{"compound": "Zn diffusion along the Σ9 (221)[1-10] symmetric tilt grain boundary in fcc Al", "method": "RPBE", "remark": "the same calculation in r2SCAN missed its lab check", "segregation energy relative to the most stable site in bulk Al (negative = favourable) [eV]": -0.12}